Calculations on adsorbed WF6 on CH3-terminated amorphous SiO2, with 4.1 CH3 per nm² bonded to surface Si (adsorbed as the whole molecule, 0.69 per square nanometre) with r2SCAN+rVV10 (remark: one small patch, and a learned potential made the glass) yield a net Bader charge of the adsorbate of -0.05 e and a ΔE_vac on adsorption of 0.06 eV.
Calculations on acac adsorbed on Ru/Si-terminated CsCl-type RuSi(110) (acac: acetylacetonate) with rev-vdW-DF2 yield a net Bader charge of the adsorbate of -0.98 e, a work-function difference between the surface with and without the adsorbate, one adsorbate per 0.97 nm² of -1.05 eV and an upper end of the adsorbate's harmonic vibrational spectrum of 3060 1/cm.